DFT results

According to transition-state theory on r2SCAN+rVV10 (no better than guessing on published processes), the initial uptake of tetrakis(dimethylamido)hafnium after the inhibitor methanesulfonic acid (100 Pa; a layer with a one-molecule gap in each cell wherever it stays) on clean W(110) vs. a-Si3N4 bearing 4.3 NH2/nm² and 4.3 NH/nm² (precursor at 10 Pa) (remark: this method missed its lab check on sticking probabilities; first steps on ideal surfaces, not a film's selectivity; one patch of a glass that a learned potential made; the limits are for a further step that takes 1 s or no time; the slab has a lower form; this approach missed its lab check on selectivity; uptake on Si3N4 is rough; uptake on W(110) is rough) has a lower limit of log10 of the uptake rate on W(110) over that on Si3N4 (150 °C) of -14.1, a lower limit of log10 of the uptake rate on W(110) over that on Si3N4 (250 °C) of -13.7, a upper limit of log10 of the uptake rate on W(110) over that on Si3N4 (150 °C) of -4.3 and a upper limit of log10 of the uptake rate on W(110) over that on Si3N4 (250 °C) of -3.3.